Calculated properties

| Compound | Case | Method | Remark | Isotropic ¹⁷⁷Hf hyperfine coupling a [MHz] | Axial ¹⁷⁷Hf hyperfine coupling b (A∥ = a + 2b) [MHz] |
|---|---|---|---|---|---|
| ferroelectric orthorhombic hafnium oxide | La replacing Hf neighboring a vacant O site, charge 0, spin 1/2, on the O site with 3 Hf at a mean 2.10 Å, about C1 symmetry, nucleus: Hf with 7 O at 2.02 to 2.26 Å, 3.5 Å from the atom with the most spin | hybrid DFT (HSE06) | hardly checked against measurements for such a metal; the electron may be partly the host's own; the orbital term is left out, and may be large; the isotropic part lacks core polarization | 22.0 | 0.74 |